First-principles data

tetragonal (P42/nmc) HfO2 with Al on 12.5% of the cation sites and compensating vacancies on 3.12% of the O sites, clamped to the polar phase's (001) plane at -2% biaxial strain, in its own lowest orientation, one quasi-random Hf28Al4O62 cell by DFT (PBEsol) (remark: the same calculation in r2SCAN+rVV10 missed its lab check; the tetragonal cell is distorted, and is tetragonal only on average) → mean static permittivity (at fixed strain) 26.8, static permittivity normal to the film (at fixed strain, with its fourfold axis along the film's normal) 20.0, lowest principal static permittivity (at fixed strain) 19.4, middle principal static permittivity (at fixed strain) 23.6, highest principal static permittivity (at fixed strain) 37.3